Computed values

1. tetragonal molybdenum(IV) oxide, -1.5% biaxial strain in the (110) plane: TM electronic density of states near the Fermi level (within about 0.2 eV) 0.264 states/eV per atom, spin polarization P close to the Fermi level 75.31 %, largest atomic spin magnetic moment 1.821 μB
2. C4H14Br2CoN2O6 in #14: DFT-HSE06 magnetic moment per atom 0.10 μ_B/atom
3. C4F4S3 in P-1: r2SCAN+D3(BJ) total (electronic + ionic) dielectric constant 3.4
4. Ca2Rh3P in R-3m: DFT (LDA) electronic density of states near the Fermi level (within about 0.2 eV) 0.513 states/eV per atom
5. ordered Ga0.2Al0.8As0.4Sb0.6 in #119, -1.5% biaxial strain in the (001) plane: AK13 hole eff. mass (directional harmonic avg.) 0.264 m_e
6. YRu in #194: r2SCAN-L electronic density of states near the Fermi level (within about 0.2 eV) 0.412 states/eV per atom, average Fermi velocity 6.677 10⁵ m/s, energy relative to the CsCl-type phase 32.57 meV per atom
7. LiMnAu2 in #225: SevenNet-l3i5 (machine-learned potential) VRH shear modulus G 12.95 GPa, E_Hill 37.44 GPa, C11 119.5 GPa, C12 112.4 GPa, C44 28.45 GPa, ν_H 0.446
8. C10H6Se2 in #2, at 0.5 GPa: HSE06+D3 maximum distance from Se to its first-shell neighbors 1.878 Å, relative volume variation -4.393 %
9. Ag7Cu in #123, +2% biaxial strain in the (110) plane: MACE-MPA-0 (machine-learned potential) strain energy per atom 2.824 meV per atom, mean biaxial stress (tension positive) 1.210 GPa
10. Ni5B2 in #65, no spin: SCAN electronic density of states near the Fermi level (within about 0.4 eV) 0.904 states/eV per atom
11. Sn2Te3 in #1, -0.5% biaxial strain in the (001) plane: DFT-HSE06 unit-cell parameter a 6.473 Å, b lattice parameter 6.561 Å, lattice parameter c 9.444 Å, crystal density 6.177 g/cm^3, ⟨d_NN⟩ 2.878 Å, minimum distance from Sn to its nearest neighbors 2.925 Å
12. Fe2P-type dipalladium silicide, -2% biaxial strain in the (11-20) plane: TM electronic density of states near the Fermi level (within about 0.2 eV) 0.205 states/eV per atom
13. ordered In0.8Ga0.2Sb in #82: DFT-r2SCAN volume per atom 33.8 Å³/atom
14. NaCuZrTe3 in Cmcm: DFT-r2SCAN computed E_g 0.00 eV
15. C10H14O4Pt in #2: rVV10 (remark: doubtful) electron effective mass m* 2.79 m_e
16. TaW3SSe7 in Cm: TASK electronic density of states near the Fermi level (within about 0.4 eV) 0.217 states/eV per atom
17. Ti6GaN in R-3: AM05 electronic density of states near the Fermi level (within about 0.2 eV) 0.983 states/eV per atom
18. ordered Ga0.625Al0.375Te0.125Se0.875 in #156, -1.5% biaxial strain in the (0001) plane: rev-vdW-DF2 hole eff. mass (directional harmonic avg.) 0.261 m_e, strain energy per atom 4.107 meV per atom, mean biaxial stress (tension positive) -1.669 GPa
19. Y4CSn2 in I4/mmm: LAK (remark: doubtful: it includes the strain energy of another functional's geometry) formation enthalpy -0.73 eV/atom
20. barium ferroniobate in #123, started as P4/mmm: DFT-PBEsol magnetic moment per atom 0.38 μ_B/atom
21. Zr5TaSi4 in P4/m: optB88-vdW computed E_g 0.00 eV
22. ordered Hf0.25Zr0.75O2 in #1: MACE-MPA-0 (machine-learned potential) (remark: without LO-TO splitting) maximum zone-center phonon frequency (no LO-TO splitting) 674 cm⁻¹
23. PdNi5 in #189: HLE17 magnetic moment per atom 0.56 μ_B/atom
24. xenon(II) fluoride in #139, at 2 GPa: rVV10 volume per atom 18.9 Å³/atom
25. Sc2ZrNiCu2Ga3 in #8: SevenNet-0 (machine-learned potential) K_0 105 GPa
26. Pt3In in I4/mmm: DFT-HSE06 K_0 211 GPa
27. Au6SnBi in #25: DFT-PBEsol electronic density of states near the Fermi level (within about 0.2 eV) 0.324 states/eV per atom
28. AlB3P3As in #8: HSEsol computed min. direct gap 1.554 eV
29. CrOCl, sheet, +1% uniaxial strain in its plane, at right angles to a shortest lattice vector, other dimensions held: PET-OMat-S (machine-learned potential) strain energy per atom 1.100 meV per atom, uniaxial stress (tension positive) 1.604 N/m
30. Cu2InAlSe4 in Aem2: r2SCAN0 computed E_g 1.57 eV
31. Fe2NiB3 in #155, on the lattice of Fe2RuB3: PET-OMat-S (machine-learned potential) K_0 176 GPa
32. Ca2Ni2O5 in #123, +2.4% biaxial strain in the (110) plane: SG4 volume per atom 11.4 Å³/atom